Calculated properties

We ran a mean-field microkinetic model on optB88-vdW//rev-vdW-DF2 (worse than guessing on published processes) on AB-type thermal ALD of Ru on Ru(0001) (A = [RuCl2(CO)3]2, B = B2H6) (doses: 10 Pa for 2 s then 100 Pa for 10 s, with 5 s purges) (remark: this model missed its lab check; the model has no sink for the precursor's carbon, so any that stays limits growth; self-limited growth, with solid B2O3 favoured) and found that its net Ru GPC at 100 °C is 15 atoms/nm².